Within r2SCAN with half a core hole, the mean spectrum of 8 random O atoms in amorphous ternary oxide containing gallium and zinc in a mole ratio of 1 to 1 (pristine structure from quench run 3, 1 eV line broadening, absolute energy scale set by the measured peak of ZnO) (remark: not checked against measurements; a learned potential made the glass) is found to have a height of the only peak in the O K-edge absorption cross-section of 1.32 Mb.

Within r2SCAN with a full core hole, an O atom (neighbours Ga at 1.76 Å (which has 4 O), Ga at 1.78 Å (4 O)) in amorphous-phase Ga2O3 (pristine structure from quench run 5, 1 eV line broadening, absolute energy scale set by the measured peak of ZnO) (remark: not checked against measurements; a learned potential made the glass) is found to have an O K-edge absorption intensity at the top of peak 1 of 2 (as a cross section) of 0.95 Mb and a σ_abs at O K-edge peak 2 of 2 of 0.50 Mb.

An O atom (neighbours Ga at 1.87 Å (which has 4 O), Ga at 1.90 Å (4 O), Ga at 2.03 Å (4 O); 2.38 Å from the defect) at an O vacancy (charge 0; the missing O was bonded to 1 In and 2 Ga; nearest metals Ga at 1.4 Å, In at 1.7 Å, Ga at 2.6 Å, Ga at 3.5 Å and Ga at 3.5 Å) in amorphous ternary oxide containing indium and gallium in a mole ratio of 1 to 5 (1 eV line broadening, absolute energy scale set by the measured peak of ZnO) was studied in LAK with a full core hole on r2SCAN geometries (remark: not checked against measurements; a learned potential made the glass; includes a lasting rearrangement of the glass), where its O K-edge absorption intensity at the top of peak 1 of 4 (as a cross section) equals 0.90 Mb, its σ_abs at O K-edge peak 2 of 4 equals 0.90 Mb, its oxygen K-edge X-ray absorption cross section at peak 3 of 4 equals 0.84 Mb and its photoabsorption cross-section σ at O K-edge peak 4 of 4 equals 0.38 Mb.

Within r2SCAN with half a core hole, an O atom (neighbours Ga at 1.80 Å (which has 4 O), Ga at 1.89 Å (5 O), Ga at 1.97 Å (5 O)) in amorphous 1:2:1 indium-gallium-zinc oxide (pristine structure from quench run 8, 1 eV line broadening, absolute energy scale set by the measured peak of ZnO) (remark: not checked against measurements; a learned potential made the glass) is found to have an O K-edge absorption intensity at the top of peak 1 of 3 (as a cross section) of 1.05 Mb, a σ_abs at O K-edge peak 2 of 3 of 0.92 Mb and an oxygen K-edge X-ray absorption cross section at peak 3 of 3 of 0.64 Mb.

An O atom (neighbours Ga at 1.90 Å (which has 4 O), Zn at 1.94 Å (4 O), Ga at 2.06 Å (5 O), In at 2.41 Å (5 O)) in amorphous 1:1:2 indium-gallium-zinc oxide (pristine structure from quench run 8, 1 eV line broadening, absolute energy scale set by the measured peak of ZnO) was studied in r2SCAN with half a core hole (remark: not checked against measurements; a learned potential made the glass), where its O K-edge absorption intensity at the top of peak 1 of 3 (as a cross section) equals 1.21 Mb, its σ_abs at O K-edge peak 2 of 3 equals 1.17 Mb and its oxygen K-edge X-ray absorption cross section at peak 3 of 3 equals 0.42 Mb.

Within LAK with a full core hole on r2SCAN geometries, an O atom (neighbours Zn at 1.95 Å (which has 4 O), Zn at 2.01 Å (4 O), Zn at 2.01 Å (4 O), In at 2.19 Å (5 O)) in amorphous ternary oxide containing indium and zinc in a mole ratio of 1 to 5 (pristine structure from quench run 2, 1 eV line broadening, absolute energy scale set by the measured peak of ZnO) (remark: not checked against measurements; a learned potential made the glass) is found to have an O K-edge absorption intensity at the top of peak 1 of 4 (as a cross section) of 0.93 Mb, a σ_abs at O K-edge peak 2 of 4 of 0.86 Mb, an oxygen K-edge X-ray absorption cross section at peak 3 of 4 of 0.48 Mb and a photoabsorption cross-section σ at O K-edge peak 4 of 4 of 0.43 Mb.

Within r2SCAN with a full core hole, an O atom (neighbours Zn at 1.96 Å (which has 4 O), Zn at 2.03 Å (4 O), Zn at 2.05 Å (4 O), Zn at 2.10 Å (4 O)) in amorphous ternary oxide containing gallium and zinc in a mole ratio of 1 to 5 (pristine structure from quench run 2, 1 eV line broadening, absolute energy scale set by the measured peak of ZnO) (remark: not checked against measurements; a learned potential made the glass) is found to have an O K-edge absorption intensity at the top of peak 1 of 2 (as a cross section) of 1.12 Mb and a σ_abs at O K-edge peak 2 of 2 of 0.78 Mb.

An O atom (neighbours Zn at 1.97 Å (which has 4 O), Zn at 2.02 Å (4 O), In at 2.15 Å (5 O), In at 2.32 Å (5 O)) in amorphous ternary oxide containing indium and zinc in a mole ratio of 1 to 1 (pristine structure from quench run 5, 1 eV line broadening, absolute energy scale set by the measured peak of ZnO) was studied in r2SCAN with a full core hole (remark: not checked against measurements; a learned potential made the glass), where its O K-edge absorption intensity at the top of peak 1 of 3 (as a cross section) equals 0.98 Mb, its σ_abs at O K-edge peak 2 of 3 equals 0.88 Mb and its oxygen K-edge X-ray absorption cross section at peak 3 of 3 equals 0.51 Mb.

An O atom (neighbours Ga at 1.84 Å (which has 4 O), In at 2.09 Å (4 O), In at 2.14 Å (5 O); 2.75 Å from the defect) at an O vacancy (charge +2; the missing O was bonded to 2 In and 1 Ga; nearest metals In at 2.1 Å, In at 2.3 Å, Ga at 2.7 Å, Ga at 3.3 Å and Ga at 3.9 Å) in underdense amorphous InGaZnO4 of density 4.75 g/cm³ (1 eV line broadening, absolute energy scale set by the measured peak of ZnO) was studied in r2SCAN with a full core hole (remark: not checked against measurements; a learned potential made the glass), where its O K-edge absorption intensity at the top of peak 1 of 3 (as a cross section) equals 0.84 Mb, its σ_abs at O K-edge peak 2 of 3 equals 0.85 Mb and its oxygen K-edge X-ray absorption cross section at peak 3 of 3 equals 0.44 Mb.

An O atom (neighbours Ga at 1.81 Å (which has 4 O), Zn at 1.94 Å (3 O), In at 2.09 Å (5 O); 2.86 Å from the defect) at an O vacancy (charge 0; the missing O was bonded to 1 Ga and 3 Zn; nearest metals Zn at 1.6 Å, Ga at 1.7 Å, Zn at 2.3 Å, Zn at 2.5 Å and In at 3.2 Å) in amorphous 3:2:1 indium-gallium-zinc oxide (1 eV line broadening, absolute energy scale set by the measured peak of ZnO) was studied in r2SCAN with half a core hole (remark: not checked against measurements; a learned potential made the glass), where its O K-edge absorption intensity at the top of peak 1 of 3 (as a cross section) equals 0.98 Mb, its σ_abs at O K-edge peak 2 of 3 equals 1.11 Mb and its oxygen K-edge X-ray absorption cross section at peak 3 of 3 equals 0.51 Mb.

Within LAK with a full core hole on r2SCAN geometries, an O atom (neighbours In at 2.12 Å (which has 5 O), In at 2.15 Å (5 O), In at 2.18 Å (6 O), In at 2.36 Å (6 O)) in amorphous 3:1:1 indium-gallium-zinc oxide (pristine structure from quench run 5, 1 eV line broadening, absolute energy scale set by the measured peak of ZnO) (remark: not checked against measurements; a learned potential made the glass) is found to have an O K-edge absorption intensity at the top of peak 1 of 3 (as a cross section) of 1.13 Mb, a σ_abs at O K-edge peak 2 of 3 of 0.69 Mb and an oxygen K-edge X-ray absorption cross section at peak 3 of 3 of 0.37 Mb.

An O atom (neighbours In at 2.10 Å (which has 5 O), In at 2.14 Å (5 O), In at 2.18 Å (5 O); 2.86 Å from the defect) at an O vacancy (charge +2; the missing O was bonded to 4 In; nearest metals In at 2.2 Å, In at 2.4 Å, In at 2.7 Å, In at 2.7 Å and In at 3.3 Å) in amorphous ternary oxide containing indium and gallium in a mole ratio of 3 to 1 (1 eV line broadening, absolute energy scale set by the measured peak of ZnO) was studied in r2SCAN with half a core hole (remark: not checked against measurements; a learned potential made the glass; includes a lasting rearrangement of the glass), where its O K-edge absorption intensity at the top of peak 1 of 2 (as a cross section) equals 0.95 Mb and its σ_abs at O K-edge peak 2 of 2 equals 0.97 Mb.